First-principles data

monolayer of WSe2, one impact of a neutral 25 eV Kr atom, incident along the normal, aimed at a point 0.1 Å from the highest W atom, on a line that passes 1.84 Å from Se at the top and 1.87 Å from Se at the top, slab at 0 K | r²SCAN molecular dynamics (remark: one trajectory, not a mean) | total kinetic energy of the atoms remaining at the end of the 702 fs trajectory: 7.32 eV | change in potential energy ΔU at the end of the trajectory, t = 702 fs: 9.63 eV | energy transferred to the surrounding solid, modelled by damping, over the full 702 fs trajectory: 3.97 eV
adsorbate-free W(100), one impact of a neutral 25 eV He atom, normal incidence, impact parameters 1.86 Å and 1.91 Å to two topmost W atoms, T = 0 K | r²SCAN molecular dynamics (remark: one trajectory, not a mean) | total kinetic energy of the atoms remaining at the end of the 281 fs trajectory: 7.29 eV | change in potential energy ΔU at the end of the trajectory, t = 281 fs: 14.72 eV | energy transferred to the surrounding solid, modelled by damping, over the full 281 fs trajectory: 3.20 eV